Computed values

A Li substitutional on Zn in Ni2ZnAl2 (space group P4/mbm) (Li doping level: 12.5%) was studied in SG4, where its density of states N(E) averaged over approximately E_F ± 0.4 eV equals 0.283 states/eV per atom.

Within SevenNet-l3i5 (machine-learned potential), Cu substituting for Mg (12-fold site) in Mg2Si (space group Pnma) (1 in 16) is found to have a ΔE_sub of -0.15 eV.

Mg2NbPd3(101) (space group P4/mmm) (thickness t = 8.5 Å) was studied in r²SCAN, where its surface formation energy equals 1.73 J/m2.

An Ir substitutional on Sb (3-fold site) in stibnite (Sb2S3) (substituted fraction x = 1/24) was studied in SevenNet-0 (machine-learned potential) (remark: doubtful: it includes the strain energy of another functional's geometry), where its ΔE_sub equals 0.51 eV.